DFT results

H transfer from adsorbed CH₂CN to the Ni/Si-terminated NiSi(010) surface (unit cell with b < a < c) to give CHCN* and H*; optB88-vdW//rev-vdW-DF2 (remark: not checked against measurements); reaction energy E_rxn, non-interacting separate adsorbates 0.38 eV
rupture of the In-N linkage in the In(OH)F(H₂O)-NHIn(OH)₂(H₂O) cluster (a model of InN) by H₂O₂ with its O-O bond intact, in water, extra explicit waters: 3, etchant: 1 M, path: new group binds to the metal first; ωB97M-V/SMD//B3LYP-D4 (remark: this method missed its lab check; includes the metal's uptake of water; the metal may hold too few waters; forms with a further bridge, which can be much lower, were left out); Gibbs free energy of the reactant complex relative to the separated reactants at 25 °C -38.9 kJ/mol; Gibbs free energy change at 25 °C from the separated reactants to transition state 1 (In-O bond-forming step) -25.1 kJ/mol; intermediate free energy referenced to the free reactants (bond not yet broken, entering group other than water bonded to the metal, 25 °C) -38.8 kJ/mol; Gibbs energy of the In–N cleavage/H-transfer transition state TS2 at 25 °C relative to the reactants at infinite separation 27.5 kJ/mol; product-complex free energy at 25 °C, referenced to the free reactants -26.4 kJ/mol
a-In–Ga–Zn–O with cation ratio In:Ga:Zn = 2:1:1, O atom (bonded to 3 In and 1 Ga at 2.02 to 2.29 Å), quenched structure 8, no defects; LAK on r²SCAN geometries (remark: such values missed their lab check; a learned potential made the glass; the sign means little, as η is near 1); ¹⁷O quadrupolar coupling constant C_Q 2.03 MHz
bare GaSb(110), recoil ejection of Sb from the surface, kick along the outward normal to the Sb atom, which has 3 Sb-Ga bonds to the surface and is outermost, 1.58 nm² cell at 0 K, one trajectory after a recoil of 7.927 eV; r²SCAN molecular dynamics; local moment μ_Sb (within atomic spheres, t = 159.54 fs) 0.95 μ_B; local moment μ_Sb (within atomic spheres, t = 207.54 fs) 1.06 μ_B